Q: What does r2SCAN+rVV10 give for La6Sb3AsP2 [C2/m]?
A: The DOS-weighted average of E − EF over occupied Sb 5p states is -1.47 eV, the number of electrons in occupied 4s states per As atom is 1.5, the DOS-weighted average of E − EF over occupied As 4s states is -9.82 eV, the number of electrons in occupied 4p states per As atom is 3.9, the DOS-weighted average of E − EF over occupied As 4p states is -1.84 eV and the number of electrons in occupied 3p states per P atom is 4.0.

Task: estimate the r2SCAN+rVV10 result for Au2SnTe3 [C2/m].
Answer: DOS-weighted average of E − EF over occupied Te 5s states -11.52 eV, number of electrons in occupied 5p states per Te atom 4.3 and DOS-weighted average of E − EF over occupied Te 5p states -3.08 eV

Q: What does r2SCAN+rVV10 give for Y5Sb4Te [I4/m]?
A: The DOS-weighted average of E − EF over occupied Te 5s states is -12.52 eV, the number of electrons in occupied 5p states per Te atom is 4.6 and the DOS-weighted average of E − EF over occupied Te 5p states is -4.19 eV.

Q: What does r2SCAN+rVV10 give for La4As2PS [P2/m]?
A: The DOS-weighted average of E − EF over occupied As 4p states is -2.31 eV, the number of electrons in occupied 3p states per P atom is 3.8, the DOS-weighted average of E − EF over occupied P 3p states is -2.44 eV, the number of electrons in occupied 3p states per S atom is 4.6 and the DOS-weighted average of E − EF over occupied S 3p states is -4.27 eV.